First-principles data

Formula; Space group; Method; Atomic volume [Å³ per atom]
SnCdSeTe; Pmn21; DFT-LDA; 26.1